DFT-r2SCAN gives Ni substituting for Pd in Ba8Pd3Cu in R-3m (1 in 6) a substitution energy of 1.64 eV.
DFT-PBEsol predicts that Fe substituting for Mn in tau-MnAl in P4/mmm (1 in 16) (remark: doubtful: it relaxed to a cell whose proportions differ from the given one's by over 8%) has a substitution energy of -0.12 eV.
optB88-vdW gives Zn_Co in SrCo2Al9 in P6/mmm (1 out of 4) (remark: doubtful: it includes the strain energy of another functional's geometry) a substitution energy of 3.00 eV.
OFR2 gives Mo_Hf in HfPdCuGa in F-43m (1 out of 8) (remark: doubtful: it includes the strain energy of another functional's geometry) a substitution energy of 2.19 eV.
DFT-PBEsol predicts that Co_Ni in Pd3Ni in I4/mmm (1 out of 8) has a substitution energy of -0.03 eV.
DFT-PBEsol predicts that Cr_Pt in L10 PtMn (1 out of 16) has a substitution energy of 1.51 eV.
DFT-r2SCAN predicts that Ni_Cu in Mn2Pd5Cu in I4/mmm (1 out of 4) has a substitution energy of 0.41 eV.
DFT-PBEsol predicts that Cl substituting for B (6-fold site) in Ru2B3 in P63/mmc (1 in 24) has a substitution energy of 5.46 eV.
DFT-HSE06 gives Ta_V in ZrNbV4 in F-43m (1 out of 16) (remark: doubtful: it includes the strain energy of another functional's geometry) a substitution energy of 0.04 eV.
vdW-DF2 predicts that In_Pd (site 2 of 2) in PtPd3Te8 in P-3m1 (1 out of 9) (remark: doubtful: it includes the strain energy of another functional's geometry) has a substitution energy of 0.34 eV.
HSE06+D3(BJ) gives Sn_Sb (site 2 of 3) in BiSb3Se4Te2 in P1 (1 out of 9) a substitution energy of -0.18 eV.
SOGGA gives P_Te in AgCuAl2Te4 in I-4 (1 out of 16) (remark: doubtful: it includes the strain energy of another functional's geometry) a substitution energy of 0.64 eV.
rVV10 gives Au_Sn in SnSb2Te4 in R-3m (1 out of 4) a substitution energy of 1.00 eV.
DFT-PBEsol gives Al substituting for Mg (next to 4 Ag and 2 Mg) in Sr2Mg3Ag2 in C2/m (1 in 12) a substitution energy of -0.08 eV.
r²SCAN+rVV10+SOC predicts that Al_Sn in SnZrNb2S8 in P3m1 (1 out of 4) (remark: doubtful: it includes the strain energy of another functional's geometry) has a substitution energy of -1.13 eV.
DFT-HSE06 predicts that Zn substituting for In in Ba5Pt2In in Fmmm (1 in 4) has a substitution energy of 0.93 eV.
PET-OMAD-S (machine-learned potential) predicts that Bi_Te (site 2 of 2) in Ge6SSe3Te2 in P3m1 (1 out of 6) has a substitution energy of 0.89 eV.
r²SCAN+rVV10 gives Sb substituting for Mg in MgVO3 in Cmcm (1 in 6) a substitution energy of 5.79 eV.
r²SCAN+D3(BJ)-ATM predicts that Hg_Zn in Au2ZnAt4 in P-42m (1 out of 4) has a substitution energy of 0.68 eV.
SevenNet-0+D3(BJ) (machine-learned potential) predicts that Ba_Ca in CaMgSc4O8 in R3m (1 out of 4) has a substitution energy of 3.01 eV.
BEEF-vdW gives S substituting for N in LaIr2B2N in I4/mmm (1 in 5) a substitution energy of 0.69 eV.
SCAN+rVV10 gives Be substituting for Cu in CuPN2 in I-42d (1 in 8) (remark: doubtful: it includes the strain energy of another functional's geometry) a substitution energy of 0.74 eV.
SevenNet-l3i5 (machine-learned potential) gives Ni_Fe in MnFe2ZnN in P4/mmm (1 out of 12) a substitution energy of -0.25 eV.
MACE-MPA-0 (machine-learned potential) predicts that Si_Ga (site 2 of 2) in Ag12Ga3Sn in P4/mmm (1 out of 6) has a substitution energy of 0.82 eV.
DFT-PBEsol predicts that Zn_Co in AgCoF4 in P2/m (1 out of 4) has a substitution energy of -1.14 eV.
DFT-r2SCAN gives In substituting for Hg in Cu2HgSnSTe3 in Cm (1 in 4) a substitution energy of -0.23 eV.
DFT (LDA) gives B_C in MgLa2CoC in P4/mmm (1 out of 6) a substitution energy of 0.45 eV.
SevenNet-0 (machine-learned potential) predicts that Sc substituting for Al (3-fold site) in Ga2Al2N3P in R3m (1 in 8) has a substitution energy of -1.07 eV.
r²SCAN+rVV10 predicts that Sb_In in B2 RhIn (1 out of 16) has a substitution energy of 0.97 eV.
DFT (LDA) predicts that Cl_S in NaCNS in Pnma (1 out of 8) (remark: doubtful: it includes the strain energy of another functional's geometry) has a substitution energy of 1.12 eV.
r²SCAN+SOC predicts that Cl substituting for C in Ni3InC in R-3m (1 in 7) (remark: doubtful: it includes the strain energy of another functional's geometry) has a substitution energy of 1.33 eV.
mBEEF gives Mn_Ti in TiV3In2C2 in P3m1 (1 out of 4) (remark: doubtful: it includes the strain energy of another functional's geometry) a substitution energy of 1.64 eV.